formula  symmetry  case  functional  remark  result
tetragonal ScNi2Si2  I4/mmm  after r2SCAN structural relaxation  PBEsol + Boltzmann transport with a constant relaxation time  the same calculation in r2SCAN missed its lab check on Hall coefficients for a constant mean free path  normal Hall coefficient at 295 K (low field along a, negative for n-type conduction) 1.31 ×10⁻¹⁰ m³/C; low-field ordinary RH (295 K, H ∥ c) -0.979 ×10⁻¹⁰ m³/C; directionally averaged low-field Hall coefficient R0 at T = 295 K 0.547 ×10⁻¹⁰ m³/C
TiN(111) with a monolayer of O occupying the next N sites and an H:O ratio of 1:3 in that layer, versus amorphous SiO2 with 4.1 OH per nm²  -  initial uptake of MoCl5 after the inhibitor butylphosphonic acid (100 Pa; a layer with a one-molecule gap in each cell wherever it stays), precursor pressure of 10 Pa  transition-state theory on optB88-vdW//r2SCAN+rVV10 (no better than guessing on published processes)  r2SCAN+rVV10 missed its lab check on sticking probabilities; first steps on ideal surfaces, not a film's selectivity; one patch of a glass that a learned potential made; the slab has a lower form; this approach missed its lab check on selectivity; uptake on oxidised TiN is rough  log10 of the uptake rate on oxidised TiN over that on SiO2 at 250 °C 0.0; log10 of the uptake rate on oxidised TiN over that on SiO2 at 400 °C 0.0; log10 of the uptake rate on oxidised TiN over that on SiO2 at 550 °C 0.0
β-Si3N4(0001) with 6.0 NH2 and 6.0 NH per nm²  -  etch step (*N)2(*NH)SiF + H2O(g) → (*N)2SiF(OH)···*NH2 (H2O adding across the Si-N back bond (to *NH)), 1.50 nm² cell  ωB97M-V//r2SCAN+rVV10 with a CCSD(T) cluster correction  r2SCAN+rVV10 missed its lab check on barriers  activation barrier relative to the adsorbed state 1.90 eV; transition state energy with respect to the separated reactants 1.49 eV; reverse activation energy 0.81 eV
Rh  Fm-3m  B trapped at a vacancy, vacancies in equilibrium, under 1 bar each of B2H6 and H2, if no compound forms  PBEsol on rescaled r2SCAN geometries  not checked against measurements  log₁₀ solubility of B (B/host atomic ratio) at 100 °C -8.3
In-Ga-O in the amorphous phase (In:Ga at. ratio 1:1)  -  O atom (bonded to 3 In and 1 Ga; 3.24 Å from the defect) at an O vacancy holding one H (charge -1; as H on metal; the missing O was bonded to 3 In; nearest metals In at 1.7 Å, In at 1.9 Å, In at 2.4 Å, Ga at 3.4 Å and In at 3.4 Å)  r²SCAN  not checked against measurements; a learned potential made the glass; metals trap two of the electrons, and in HSE06 such forms are almost never as stable as charge +1; without the cell's charged background, about 0.2 eV higher per unit of positive charge; with the core hole its sign may differ  initial-state O 1s core-level binding energy shift relative to the O average in the defect-free film 0.22 eV; initial-state O 1s core-level binding energy shift relative to the same atom in the defect-free structure -0.17 eV
clean Mo(110) surface  -  MoO2Br2 adsorbed on a full inhibitor layer of acetylacetone (enol) (bound by Hacac → C5H7O2* + ½ H2; 3.3 per nm²), slab cell with a surface area of 1.54 nm²  transition-state theory on rev-vdW-DF2//r2SCAN+rVV10  not checked against measurements; it binds more strongly between the inhibitors; rates may be too high at low temperature; the adsorbed precursor is ionized, so this holds only at about one per cell; with estimated vibrations  Arrhenius activation energy of molecular desorption at 400 °C 0.55 eV; common logarithm of k_des in s⁻¹ for the molecularly adsorbed species leaving intact at 250 °C 11.6; common logarithm of k_des in s⁻¹ for the molecularly adsorbed species leaving intact at 400 °C 12.8
isolated ZrO2(111) slab of 8 cation planes built from the cubic P-43m phase  -  bare surfaces, constrained to its original symmetry  r2SCAN+rVV10  not checked against measurements; keeps its phase only while its symmetry is held  cation sublattice layer spacing L1–L2 (L1 at the face with the higher vacuum level E_vac) 2.899 angstrom; cation sublattice layer spacing L2–L3 (L1 at the face with the higher vacuum level E_vac) 2.949 angstrom; cation sublattice layer spacing L3–L4 (L1 at the face with the higher vacuum level E_vac) 2.945 angstrom; cation sublattice layer spacing L4–L5 (L1 at the face with the higher vacuum level E_vac) 2.947 angstrom; cation sublattice layer spacing L5–L6 (L1 at the face with the higher vacuum level E_vac) 2.945 angstrom; cation sublattice layer spacing L6–L7 (L1 at the face with the higher vacuum level E_vac) 2.950 angstrom
CH2 adsorbed on Ru/Si-terminated CsCl-type RuSi(110)  -  -  rev-vdW-DF2  -  Bader net charge Q_ads -0.96 e; change in work function due to adsorption of one adsorbate per 0.97 nm² -0.26 eV; highest harmonic vibrational frequency of the adsorbate 2989 1/cm